BSE on r2SCAN run on Ga3N2O2F11 in C2/m finished: nitrogen K-edge XANES linear dichroic signal = 25.86 Mb, energy of the first N K-edge peak below the conduction band minimum (BSE) = 8.2 eV
BSE on r2SCAN run on (NO)(PF6) in P1, No. 1 finished: nitrogen K-edge XANES linear dichroic signal = 25.97 Mb, energy of the first N K-edge peak below the conduction band minimum (BSE) = 9.3 eV
BSE on r2SCAN run on MgAl3NOF12 in Cm, No. 8 finished: nitrogen K-edge XANES linear dichroic signal = 26.27 Mb, energy of the first N K-edge peak below the conduction band minimum (BSE) = 9.4 eV
BSE on r2SCAN run on NdNOF4 in P21/m, No. 11 finished: nitrogen K-edge XANES linear dichroic signal = 25.94 Mb, energy of the first N K-edge peak below the conduction band minimum (BSE) = 6.9 eV